First-principles data

monoclinic HfO2 in P21/c, Pd on Hf's site, net spin 2 μB at charge +2 and 1 μB at charge +1 by DD-r²SCAN (remark: such values missed their lab check) -> emission FWHM at 0 K for electron capture in charge state +2 0.46 eV